Formula	Symmetry	System	Method	Result
SnPbGa2P2As2	#8	-	DFT-PBEsol	average DOS within approximately ±0.4 eV of the Fermi level 0.339 states/eV per atom
ScGaAl2O6	R3	+4.5% biaxial strain in the (0001) plane	DFT-PBE	min. optical phonon freq. at Γ (imag. as negative) 170.6 cm-1